Simulation summary

HSE06 predicts that a Zn_Si center in 3C-carborundum (F-43m, #216) (3C polytype, charge -1, spin 1/2, about C3v symmetry, nucleus: Si with 4 C at 1.86 to 1.90 Å, 1.86 Å from the atom with the most spin, mean of 3 alike) (remark: the isotropic part lacks core polarization) has an A_iso(²⁹Si) of 25.6 MHz and an anisotropic HF interaction constant b for ²⁹Si (defined by A∥ = a + 2b) of 0.55 MHz.
HSE06 predicts that the (Pt_Si–Sn_Si) defect complex in elemental silicon (charge -1, spin 1/2, about C1 symmetry, nucleus: Si with 1 Pt at 2.31 Å and 3 Si at 2.32 to 2.38 Å, 2.31 Å from the atom with the most spin) (remark: sensitive to the k-mesh; rough, as it's sensitive to the k-mesh; the isotropic part lacks core polarization) has an A_iso(²⁹Si) of -80.6 MHz and an anisotropic HF interaction constant b for ²⁹Si (defined by A∥ = a + 2b) of -14.7 MHz.